Task: estimate the r2SCAN+U result for Sr2NiUO6 (R-3).
Answer: formation energy per atom -2.93 eV per atom

Q: What does r2SCAN+rVV10 give for K5As2 (No. 166)?
A: The formation energy per atom is -0.48 eV per atom.

Q: What does r2SCAN+U give for Na2Mn3O7 (No. 2)?
A: The formation energy per atom is -1.95 eV per atom.

Q: What does HSE06 hybrid DFT give for RbTlBi2O4 (No. 5)?
A: The formation energy per atom is -1.07 eV per atom.

Task: estimate the HSE06 hybrid DFT result for orthorhombic Cu2GeSe3.
Answer: formation energy per atom -0.35 eV per atom
When Cu2GeSe3 (Imm2) is measured, the formation enthalpy is -174.5 kJ/mol, or -0.3014 eV/atom (298 K, EMF).

Task: estimate the r2SCAN meta-GGA result for Ni3Os2Ir4 (No. 123).
Answer: formation energy per atom 0.02 eV per atom

Task: estimate the r2SCAN meta-GGA result for Bi2NiHfO6 (No. 146).
Answer: formation energy per atom -1.95 eV per atom

Task: estimate the r2SCAN meta-GGA result for As2I4 (P-1).
Answer: formation energy per atom -0.18 eV per atom

Q: What does r2SCAN meta-GGA give for Li2SiO3 (No. 36)?
A: The formation energy per atom is -2.73 eV per atom.
Measurements on it find a formation enthalpy of -1648.1 kJ/mol (298 K).

Task: estimate the PBE+U result for Na4Ni3MnO8 (No. 166).
Answer: formation energy per atom -1.48 eV per atom

Task: estimate the r2SCAN meta-GGA result for NaCu3TiSe4 (No. 215).
Answer: formation energy per atom -0.80 eV per atom

Q: What does GGA-PBE give for Cs2CaBi3 (No. 194)?
A: The formation energy per atom is -0.49 eV per atom.

Q: What does r2SCAN+rVV10 give for CsCoO2 (No. 19)?
A: The formation energy per atom is -1.48 eV per atom.

Q: What does r2SCAN meta-GGA give for LiSrScF6 (No. 150)?
A: The formation energy per atom is -3.97 eV per atom.

Task: estimate the vdW-DF-cx result for TmOI (P4/nmm).
Answer: formation energy per atom -2.85 eV per atom

Task: estimate the r2SCAN+rVV10 result for Li3GaP2 (No. 64).
Answer: formation energy per atom -0.74 eV per atom

Task: estimate the r2SCAN+rVV10 result for FrCaI3 (No. 194).
Answer: formation energy per atom -1.82 eV per atom

Task: estimate the r2SCAN meta-GGA result for Cs3NF6 (No. 2).
Answer: formation energy per atom -1.78 eV per atom

Task: estimate the r2SCAN+rVV10 result for La2MgSb4 (No. 115).
Answer: formation energy per atom -0.99 eV per atom

Q: What does GGA-PBE give for Ba2TlO (No. 67)?
A: The formation energy per atom is -1.41 eV per atom.

Task: estimate the GGA-PBE result for SbB3O6 (No. 5).
Answer: formation energy per atom -2.13 eV per atom

Q: What does r2SCAN meta-GGA give for CaRh2As2 (No. 139)?
A: The formation energy per atom is -0.84 eV per atom.

Q: What does r2SCAN+U give for NiReF6 (No. 201)?
A: The formation energy per atom is -2.32 eV per atom.

Task: estimate the r2SCAN meta-GGA result for NbRh2Zn (No. 59) (non-spin-polarized).
Answer: formation energy per atom -0.55 eV per atom